First-principles data

At the HSE06 (relaxed in HSE06) level, an O vacancy holding one H in amorphous InGaZnO4 (cooled at 3 K/ps) (remark: a learned potential made the glass; not checked against measurements) shows a reaction energy per H for filling the vacancy with H from H₂(g), standard deviation over sites (q = 0 empty, q = +1 filled, EF at CBM) of 0.38 eV and a reaction energy per H for filling the vacancy with H from H₂(g), standard deviation over sites (q = +2 empty, q = +1 filled, EF at CBM) of 0.62 eV.